r2SCAN+rVV10 with HSE06 band edges gives the antifluorite magnesium silicide (111)/cubic strontium chloride (111) heterointerface a valence band offset (Mg$_2$Si relative to SrCl$_2$) of 5.59 eV and a conduction band offset (Mg$_2$Si relative to SrCl$_2$) of -0.515 eV.
r2SCAN+rVV10 with HSE06 band edges gives the orthorhombic Y$_3$TaO$_7$ (100)/orthorhombic yttrium orthoaluminate (100) heterointerface a valence band offset (Y$_3$TaO$_7$ relative to YAlO$_3$) of 0.432 eV and a conduction band offset (Y$_3$TaO$_7$ relative to YAlO$_3$) of -1.86 eV.
r2SCAN+rVV10 with HSE06 band edges gives the cubic ruthenium disulfide (100)/cubic silicon (100) heterointerface a valence band offset (RuS$_2$ relative to Si) of -0.866 eV and a conduction band offset (RuS$_2$ relative to Si) of -0.233 eV.
r2SCAN+rVV10 with HSE06 band edges gives Pcca BiGaO3(001) on Cmce Bi2TeO6(010) a valence band offset (BiGaO$_3$ relative to Bi$_2$TeO$_6$) of 1.50 eV and a conduction band offset (BiGaO$_3$ relative to Bi$_2$TeO$_6$) of 1.47 eV.
r2SCAN+rVV10 with HSE06 band edges gives P-3m1 SrMg2As2(10-11) on P-421m BaS3(100) a valence band offset (SrMg$_2$As$_2$ relative to BaS$_3$) of 1.50 eV and a conduction band offset (SrMg$_2$As$_2$ relative to BaS$_3$) of 0.905 eV.
r2SCAN+rVV10 with HSE06 band edges gives the cubic zinc selenide (110)/double perovskite tricalcium tungstate (010) heterointerface a valence band offset (ZnSe relative to Ca$_3$WO$_6$) of 2.35 eV and a conduction band offset (ZnSe relative to Ca$_3$WO$_6$) of 0.0709 eV.
r2SCAN+rVV10 with HSE06 band edges predicts that the orthorhombic InGaN$_2$ (100) [wurtzite (11-20)]/orthorhombic silver selenate (001) heterointerface has a valence band offset (InGaN$_2$ relative to Ag$_2$SeO$_4$) of 0.279 eV and a conduction band offset (InGaN$_2$ relative to Ag$_2$SeO$_4$) of -0.162 eV.
r2SCAN+rVV10 with HSE06 band edges predicts that the tetragonal hafnium oxide (101)/cubic carbon (110) heterointerface, fit 2 has a valence band offset (HfO$_2$ relative to C) of -1.36 eV and a conduction band offset (HfO$_2$ relative to C) of -0.359 eV. Experimentally, the interface of C with HfO2 has a valence band offset of 2.6 eV (C's edge is the higher, 120 C ALD film on H-terminated diamond) and a conduction band offset of 2.7 eV (in size, 120 C ALD film on H-terminated diamond).
r2SCAN+rVV10 with HSE06 band edges predicts that the rhombohedral LaSb$_5$O$_{12}$ (10$\bar{1}$4)/cuprite cuprous oxide (110) heterointerface has a valence band offset (LaSb$_5$O$_{12}$ relative to Cu$_2$O) of -1.92 eV and a conduction band offset (LaSb$_5$O$_{12}$ relative to Cu$_2$O) of 0.834 eV.
r2SCAN+rVV10 with HSE06 band edges predicts that the rock-salt magnesium oxide (100)/cubic carbon (111) heterointerface has a valence band offset (MgO relative to C) of -2.13 eV and a conduction band offset (MgO relative to C) of -0.737 eV.
r2SCAN+rVV10 with HSE06 band edges predicts that the cubic germanium telluride (110)/tetragonal zirconia (100) heterointerface, fit 2 has a valence band offset (GeTe relative to ZrO$_2$) of 4.06 eV and a conduction band offset (GeTe relative to ZrO$_2$) of -1.35 eV.
r2SCAN+rVV10 with HSE06 band edges predicts that the rhombohedral GST124 (0001)/monoclinic yttrium niobate (010) heterointerface has a valence band offset (GeSb$_2$Te$_4$ relative to YNbO$_4$) of 3.57 eV and a conduction band offset (GeSb$_2$Te$_4$ relative to YNbO$_4$) of -1.38 eV.
r2SCAN+rVV10 with HSE06 band edges predicts that the rhombohedral CuRhO$_2$ (10$\bar{1}$4)/β-Ag$_2$MoO$_4$ (110) heterointerface has a valence band offset (CuRhO$_2$ relative to Ag$_2$MoO$_4$) of -0.0988 eV and a conduction band offset (CuRhO$_2$ relative to Ag$_2$MoO$_4$) of -1.30 eV.
r2SCAN+rVV10 with HSE06 band edges gives the cubic beryllium sulfide (110)/tetragonal barium titanate (110) heterointerface a valence band offset (BeS relative to BaTiO$_3$) of 1.74 eV and a conduction band offset (BeS relative to BaTiO$_3$) of 2.53 eV.
r2SCAN+rVV10 with HSE06 band edges gives the antiperovskite Na$_3$OCl (100)/orthorhombic barium zinc fluoride (010) heterointerface a valence band offset (Na$_3$OCl relative to BaZnF$_4$) of 3.47 eV and a conduction band offset (Na$_3$OCl relative to BaZnF$_4$) of -0.0321 eV.
r2SCAN+rVV10 with HSE06 band edges predicts that the trigonal palladium thiophosphate (0001)/tetragonal Sr$_4$As$_2$O (001) heterointerface has a valence band offset (Pd$_3$P$_2$S$_8$ relative to Sr$_4$As$_2$O) of -1.74 eV and a conduction band offset (Pd$_3$P$_2$S$_8$ relative to Sr$_4$As$_2$O) of -0.963 eV.
r2SCAN+rVV10 with HSE06 band edges gives P-1 HfZrO4(001) [baddeleyite (001)] on F-43m ZnS(100) a valence band offset (HfZrO$_4$ relative to ZnS) of -2.21 eV and a conduction band offset (HfZrO$_4$ relative to ZnS) of -0.246 eV.
r2SCAN+rVV10 with HSE06 band edges gives the cubic gallium arsenide (110)/orthorhombic CsS (011) heterointerface a valence band offset (GaAs relative to CsS) of 0.236 eV and a conduction band offset (GaAs relative to CsS) of -1.16 eV.
r2SCAN+rVV10 with HSE06 band edges gives the rhombohedral AgScO$_2$ (0001)/rhombohedral lanthanum aluminate (0001) heterointerface a valence band offset (AgScO$_2$ relative to LaAlO$_3$) of 1.16 eV and a conduction band offset (AgScO$_2$ relative to LaAlO$_3$) of -0.559 eV.
r2SCAN+rVV10 with HSE06 band edges gives P4/nmm NdOCl(001) on P63/mmc CaIn2P2(0001) (remark: 4f levels left out) a valence band offset (NdOCl relative to CaIn$_2$P$_2$) of -3.79 eV and a conduction band offset (NdOCl relative to CaIn$_2$P$_2$) of 1.01 eV.
r2SCAN+rVV10 with HSE06 band edges predicts that the hexagonal aluminum nitride (11$\bar{2}$0)/trigonal SrMg$_2$N$_2$ (10$\bar{1}$1) heterointerface, fit 3 has a valence band offset (AlN relative to SrMg$_2$N$_2$) of -1.18 eV and a conduction band offset (AlN relative to SrMg$_2$N$_2$) of 1.52 eV.
r2SCAN+rVV10 with HSE06 band edges gives the rock-salt sodium hydride (100)/wurtzite-stannite Cu$_2$MgSiSe$_4$ (110) heterointerface a valence band offset (NaH relative to Cu$_2$MgSiSe$_4$) of -1.02 eV and a conduction band offset (NaH relative to Cu$_2$MgSiSe$_4$) of 1.76 eV.
r2SCAN+rVV10 with HSE06 band edges gives the monoclinic Ba$_2$Bi$_2$O$_5$ (100)/wurtz-stannite Cu$_2$MgSiS$_4$ (010) heterointerface a valence band offset (Ba$_2$Bi$_2$O$_5$ relative to Cu$_2$MgSiS$_4$) of -1.95 eV and a conduction band offset (Ba$_2$Bi$_2$O$_5$ relative to Cu$_2$MgSiS$_4$) of -2.33 eV.
r2SCAN+rVV10 with HSE06 band edges gives the tetragonal Sr$_2$ZnN$_2$ (001)/rhombohedral antimony telluride (0001) heterointerface a valence band offset (Sr$_2$ZnN$_2$ relative to Sb$_2$Te$_3$) of 0.171 eV and a conduction band offset (Sr$_2$ZnN$_2$ relative to Sb$_2$Te$_3$) of 1.58 eV.